DFT results

formula  space group  method  ΔHf [eV per atom]
hexagonal CsBC  No. 187  mBEEF  0.86